DFT results

CdIn10SnTe12Se6 [P1] by r2SCAN+rVV10 → enthalpy of formation -0.46 eV per atom